Simulation summary

uncovered (110) face of tungsten, Cl atom (bonded to 3 W of the surface) of reacted SiMe3Cl (split into C3H9Si (on W) and Cl (on W)), 0.88 nm⁻² coverage | r2SCAN+rVV10 (remark: other products may be lower) | shortest Cl(adsorbate)–W(surface) bond length: 2.49 Å | d_max(Cl–W) to the surface: 2.59 Å | Δz above the uppermost heavy atom of the adsorbate-free surface: 1.9 Å